Ba2IrCu in R3m, no. 160, Au incorporated on the Cu sublattice, substitution level 1/7 by DFT-HSE06 -> substitution energy -0.54 eV
dicopper trioxide in Fdd2, no. 43 by DFT-r2SCAN (remark: doubtful) -> hole mass (harmonic mean over directions) 6.917 m_e